First-principles data

## h-BN in P6₃/mmc, No. 194, pair made of B-site Mg and H in an interstitial position, at the measured lattice, charge +1, spin 1/2, about C1 symmetry, nucleus: N with 3 B at 1.44 to 1.45 Å, 2.42 Å from the atom with the most spin
HSE06 results
isotropic part of the nitrogen-14 hyperfine tensor: 6.23 MHz
¹⁴N anisotropic hyperfine constant b (A∥ = a + 2b): 2.40 MHz
quadrupolar coupling constant CQ for nitrogen-14: 0.29 MHz
ηQ: 0.78
Voronoi spin population of the atom: 0.040 electrons
s-projected spin magnetization within the atom's PAW sphere: 0.003 electrons

## the reaction Ta(CH3)3Cl2* → Ta(CH2)(CH3)2Cl2* + H* on Al-terminated Al3Ta(110) precovered with 7.2 Cl per nm², 1.4 nm² cell
harmonic transition-state theory on optB88-vdW//rev-vdW-DF2 results
remark: the same calculation in rev-vdW-DF2 missed its lab check on clean surfaces' barriers; the layer has a lower arrangement that the search missed; the surface itself rearranges; counts from the reactant's rearranged layer; may include a further rebuilding of the surface; a lower path may have been missed; may be too fast, as any rise to the separated fragments isn't counted
log10 γ (reaction probability per gas-phase collision with the surface, no blocking by the layer, 300 °C): -10.4

## bare 4H-SiC(11-20), surface C atom (bonded to H and 3 Si; level with the adsorbate-free surface's top heavy atom) beside reacted HCl (split into Cl (on Si) and H (on C)), coverage 0.93 per nm²
r2SCAN ΔSCF on r2SCAN+rVV10 geometries results
remark: other products may be lower
C 1s core-level binding energy (CLBE, from the surface's pre-adsorption vacuum level, aligned to one measured peak): 288.81 eV
C 1s chemical shift referenced to the substrate's own C 1s line: 1.00 eV
initial-state C 1s chemical shift referenced to the substrate signal: 0.74 eV
C 1s core-level shift from the substrate line (final-state part only): 0.26 eV

## amorphous In-Zn-O with In:Zn = 2:1, O atom (bonded to 3 In and 1 Zn at 2.02 to 2.43 Å), sample 4, generated by quenching, no defect introduced
r2SCAN with semicore states results
remark: such values missed their lab check; a learned potential made the glass
¹⁷O C_Q: 1.87 MHz

## H at an interstitial site in amorphous In-Sn oxide (In:Sn = 5:1 at. ratio), simulation cell of 155 atoms, sample ID 4, Fermi level at the conduction band bottom, energies vs. ½H₂
r2SCAN results
remark: a learned potential made the glass; not checked against measurements
defect formation energy at the lowest-energy site, q = +1: -1.98 eV
minimum formation energy across sites in the -1 charge state, excluding non-hydride configurations at -1: 0.83 eV

## NbAl3 in I4/mmm, N trapped at a vacancy of Al, the lowest of the inequivalent Al sites, N next to 3 Al and 2 Nb, including the vacancy's formation, N taken from N2 gas, removed Al referred to the pure element
RPBE on rescaled r2SCAN geometries results
remark: not checked against measurements
solution energy without ZPE correction: 1.92 eV
ΔE_sol (with r2SCAN ZPE correction): 1.94 eV

## reaction AlH3(N(CH3)3)* → AlH3* + N(CH3)3* on Al-terminated Al3Ti(110) precovered with 17.1 Al per nm², surface cell area 1.4 nm²
RPBE//rev-vdW-DF2 results
activation energy from the adsorbed reactant: 0.75 eV
apparent activation energy relative to the gas-phase reactant: 0.59 eV
ETS(covered) − ETS(clean), both relative to the gas phase: 0.76 eV

## the reaction Al(CH3)2ClI* → Al(CH3)ClI* + CH3* on Al/Cu-terminated θ-CuAl2(101)
rev-vdW-DF2 results
remark: this method puts whole depositions too far uphill
reaction energy E_rxn, non-interacting separate adsorbates: -0.36 eV

## individual Ni adatom at the Zr(0001) B-step with triangular microfacets
transition-state theory on r2SCAN+rVV10 with PBEsol's prefactor results
remark: this method missed its lab check on barriers; the adatom is metastable, as it's lower once it enters or rearranges the surface; the slab's magnetism may be an artefact
Γ_hop per path on the terrace at 25 °C: 5.6e+09 s⁻¹
Γ_hop per path on the terrace at 100 °C: 2e+10 s⁻¹
Γ_hop per path on the terrace at 250 °C: 8.9e+10 s⁻¹

## clean TiN(100), one impact of a neutral 50 eV Ar atom, perpendicular impact, aimed 0.63 Å laterally from a surface N at the very top and 1.49 Å from a Ti atom 0.2 Å beneath the top, 0 K slab
r2SCAN molecular dynamics results
remark: one trajectory, not a mean
final KE of the retained atoms (t = 401 fs): 9.93 eV
net potential energy gained by the end of the 401 fs simulation: 9.47 eV
dissipated energy E_diss from damping that mimics the surrounding solid (end of run, 401 fs): 20.95 eV

## Al₃Sc in Pm3̄m, No. 221, L1_2 structure, equibiaxial tension in the (111) plane with equal in-plane strains, free along the normal
r2SCAN results
Al–Al bond length (most elongated bond, biaxial strain ε = 10%): 3.176 Å

## zinc-blende GaP in F-43m, Mg on Ga's site next to a vacancy of P, charge +1, spin 1/2, about C3v symmetry
DD-PBE0 on HSE06 geometries results
remark: this charge is never the stable one
total spin population on the Ga atoms: 0.62 electrons
total spin population on the Mg atoms: 0.14 electrons
total spin population on the P atoms: 0.24 electrons

## aqueous-phase scission of the tungsten–oxygen bond in WO₂(OH)-OWO₂OH (a molecular model for WO₃) by HF, extra explicit waters: 6, etchant: 1 M, path: new group binds to the metal first
r2SCAN-D4/SMD//B3LYP-D4 results
remark: this method missed its lab check; the change with temperature is unreliable; the metal has fewer neighbors than in many solids, so may react far more easily than its film; the metal may hold too few waters; ωB97M-V's barriers on metals are below measured ones; forms with a further bridge, which can be much lower, were left out
lg(k/s⁻¹) per bond from Eyring theory at 80 °C and c(etchant) = 1 mol/L: 4.7

## α-Al2O3 in R-3c, interstitial Co, charge +2, spin 3/2, about Ci symmetry, nucleus: Co with 6 O at 1.98 to 1.99 Å and 2 Al at 2.25 Å, part of the defect and with the most spin
HSE06 results
remark: not checked against measurements; the sign means little, as η is near 1
quadrupolar coupling constant CQ of ⁵⁹Co: 142 MHz
ηQ: 0.94

## amorphous In-Ga-Zn oxide (In:Ga:Zn = 2:3:1), In atom (with a share of the trapped electrons; neighbours O at 2.12, 2.18, 2.25 and 2.54 Å; nearest metal Zn at 3.33 Å; 2.82 Å from the defect) at interstitial H (charge -1; as a hydroxyl; nearest metals Ga at 2.3 Å, In at 2.7 Å, In at 2.8 Å, In at 3.1 Å and Ga at 3.2 Å)
r2SCAN results
remark: not checked against measurements; a learned potential made the glass; it may ionize in a larger cell; metals trap two of the electrons, and in HSE06 such forms are almost never as stable as charge +1; without the cell's charged background, about 0.2 eV higher per unit of positive charge; with the core hole its sign may differ
initial-state indium 1s core-electron binding energy minus its mean value in the film without defects: 0.11 eV
initial-state indium 1s core-electron binding energy minus that of the same atom without the defect: -0.26 eV

## amorphous In-Ga-Zn-O (In:Ga:Zn = 5:1:6), O atom (of those within 4 Å) whose 1s level changes most at an O vacancy (charge +2)
LAK on r2SCAN geometries results
remark: such values missed their lab check; a learned potential made the glass; some sites aren't minima in HSE06; some sites include a lasting rearrangement of the glass
average magnitude of C_Q = e²qQ/h for ¹⁷O across 28 sites: 3.06 MHz
lowest absolute value of C_Q(¹⁷O) across 28 sites: 0.95 MHz
maximum absolute nuclear quadrupole coupling constant C_Q of oxygen-17 among 28 sites: 5.49 MHz
1σ width of the distribution of oxygen-17 quadrupolar coupling (C_Q) magnitudes over 28 sites: 1.28 MHz
average absolute ¹⁷O quadrupole coupling constant C_Q for the 3 sites where O is bonded to 2 In and 1 Zn: 4.20 MHz
mean abs(C_Q) of ¹⁷O over 3 sites coordinated by 4 In: 2.46 MHz

## Cl-decorated (202̄1)[12̄10] symmetric tilt grain boundary in hcp Ru, 1.39 solute atoms/nm²
r2SCAN results
remark: this method missed its lab check
ΔE_seg of the lowest-energy segregation site vs. the most stable bulk Ru site (negative = favourable): -1.48 eV

## amorphous In-Ga-Zn-O (In:Ga:Zn = 4:2:3), O atom (bonded to 1 In, 1 Ga and 1 Zn; 3.67 Å from the defect) at an O vacancy holding one H (charge -1; as H on metal; the missing O was bonded to 2 In and 1 Ga; nearest metals In at 1.8 Å, In at 1.8 Å, Ga at 2.1 Å, In at 3.1 Å and Ga at 3.2 Å)
LAK on r2SCAN geometries results
remark: such values missed their lab check; a learned potential made the glass; it may ionize in a larger cell; metals trap two of the electrons, and in HSE06 such forms are almost never as stable as charge +1
¹⁷O C_Q: 3.93 MHz

## α-cristobalite SiO2(101) with 4.9 single silanols per nm², band of the symmetric Mo-Cl stretch of Cl bonded to Mo (one mode per cell) at the reacting site before the step O-MoCl4* + H2S → O-MoCl3(SH)* + HCl (earlier: MoCl5 binds at O-H and loses Cl as HCl), 1.6 nm² cell
PBEsol results
average interatomic distance in the bonds that stretch: 2.244 Å

## regular As-As bond with an added O atom near the Al₂O₃/As-terminated In₀.₅Ga₀.₅As(001) interface, 1.2 Å deep in In₀.₅Ga₀.₅As, interface 1, top As-terminated In₀.₅Ga₀.₅As(001)/Al₂O₃ interface
HISS results
remark: one site in one model; includes a wider rearrangement of the stack; the same calculation in HSE06 missed its lab check
E(+1/0) − EV, with EV of In₀.₅Ga₀.₅As: 0.19 eV

## the reaction SiHCl3* → SiHCl2* + Cl* on Ni-terminated δ-Ni2Si(100) (axes b < a < c) precovered with 2.9 CH2CHCH2 per nm², 1.05 nm² cell
RPBE//rev-vdW-DF2 results
remark: not checked against measurements; the layer rearranges into a higher form than its reference, and a lower one may exist; a pose with a barely broken bond is lower; an adsorbed state may be short-lived
reaction energy E_rxn, non-interacting separate adsorbates: -0.43 eV

## vitreous Y₂O₃, reaction Y-O + NH3 → Y-NH2 + H-O of one molecule with one Y-O bond, reacting bond 2.33 Å, picked for a low product, attacked Y CN(O) = 7, leaving O CN(Y) = 4, angles to the bond 103°/132°/139°
r2SCAN+rVV10 results
remark: not checked against measurements; a learned potential made the glass; other bonds change too; the search is unsure in glasses with a metal; includes a lasting rearrangement of the glass
pre-reaction complex (PRC) formation energy from the free gas molecule and the empty glass host: 0.16 eV

## bare Ir(111), O atom (bonded to C; one of 3 alike) of intact adsorbed Co(CO)3(NO), coverage 0.98 per nm²
PBEsol ΔSCF on r2SCAN+rVV10 geometries results
remark: its lab check passed, but had no case like this; at best metastable, as a reacted form is lower
O 1s core-level binding energy (CLBE, Fermi-level reference, aligned to one measured peak): 531.35 eV

## otherwise H-covered Si(110), band of the antisymmetric C-H stretch of CH3 bonded to Si (2 modes per cell) at the reacting site after the step SiH3CH3(g) → SiH2CH3* + H* (at two bonded surface atoms (bare Ge and bare Ge)), 1.3 nm² cell
rev-vdW-DF2 results
remark: not checked against measurements; the product may have lower forms
IIR per cell (E ⊥ surface): 2.2 km/mol

## (101̄4) MnCl₂ surface, reaction Mn(CF3COO)* + Cl* → Mn vacancy + MnCl(CF3COO)(g) at a top Mn atom (originally bonded to 5 Cl), 1.58 nm² surface cell
ωB97M-V//r2SCAN+rVV10 results
remark: not checked against measurements
energy required for desorption of the etch product: 3.15 eV

## amorphous In-Ga-O with In:Ga = 1:1, O atom (bonded to 4 In at 2.07 to 2.21 Å), sample 7, generated by quenching, no defect introduced
r2SCAN with semicore states results
remark: such values missed their lab check; a learned potential made the glass
¹⁷O C_Q: 1.75 MHz

## amorphous W₄N with one W atom replaced by Hf, averaged over sites
r2SCAN results
remark: not checked against measurements; a learned potential made the glass; some hops don't start from their lowest state; sites were chosen for an easy hop of the host's atom
energy barrier for hopping into an adjacent W vacancy: 0.20 eV

## IrAl in Pm-3m, I migration by the interstitial mechanism, at the highest saddle for diffusion in three dimensions, I next to 3 Al and 5 Ir, host Al displaced off the lattice sites
r2SCAN results
remark: the real crystal is probably full of vacancies, unlike this ideal one
lower local-mode energy ħω_⊥ of iodine transverse to the path (frozen host): 30 meV
upper local-mode energy ħω_⊥ of iodine transverse to the path (frozen host): 35 meV

## HfZrO₄ in Pc, No. 7, pair made of interstitial O and interstitial O, polar orthorhombic phase, Hf and Zr in alternate (001) planes, charge 0, at a 3-fold site of O, C1 symmetry, local vibrational mode: the 2nd highest of 2, mainly a stretch of O-O
HSE06 at r2SCAN's lattice results
remark: its lab check passed, but had no case like this; the structure may be metastable in r2SCAN
ν_harm: 1041 cm^-1

## SiO₂/4H-SiC structure with polar interfaces, C atom (bonded to 1 C at 1.31 Å and 2 Si at 1.83 Å; bonded to the added C; 6.0 Å into the 4H-SiC from the interface at the Si face (0001) of 4H-SiC) at interstitial C (charge +1; spin moment 1 μB; 6.8 Å into the 4H-SiC from the interface at the Si face (0001) of 4H-SiC) in a stack
HSE06 ΔSCF results
remark: atoms' shifts narrowly missed their lab check; one small model of the interface; the mean of any spin-split line
C 1s binding energy shift with respect to the average in the interior of defect-free 4H-SiC: 1.01 eV

## a 3-atom Mg cluster on Ta(110), lowest form found, unreacted with the surface
RPBE results
remark: the same calculation in r2SCAN+rVV10 missed its lab check
energy gain per atom on clustering of isolated adatoms (positive if clustering is favourable): -0.02 eV
dissociation energy for loss of one atom as an isolated adatom: -0.04 eV
excess energy per atom relative to the bulk metal: -0.36 eV
per-atom atomization energy of the supported cluster, to free atoms and the bare surface: 1.69 eV

## amorphous In-Ga-Zn-O (In:Ga:Zn = 10:1:1), O atom (neighbours In at 2.11 Å (which has 5 O), In at 2.20 Å (6 O), In at 2.24 Å (6 O), In at 2.27 Å (6 O)), quenched, defect-free, sample ID 5, 1 eV broadening applied, energy calibrant: measured ZnO peak
r2SCAN with half a core hole results
remark: not checked against measurements; a learned potential made the glass
X-ray absorption cross-section σ at O K-edge peak 1 of 2: 1.08 Mb
maximum cross-section σ_max of O K-edge absorption peak 2 of 2: 1.02 Mb